DFT results

formula  space group  system  method  remark  E(q = +5, Req of q = +4) − E(q = +5, Req of q = +5) [eV]  E(q = +4, Req of q = +5) − E(q = +4, Req of q = +4) [eV]
monoclinic HfO2  P21/c  C on O's site, on the O site with 3 Hf neighbours at a mean 2.08 Å, net spin 1 μB at charge +5 and 0 μB at charge +4  HISS  it has rearranged away from the named sites; one charge is never the lowest (negative U); such values missed their lab check  2.86  3.18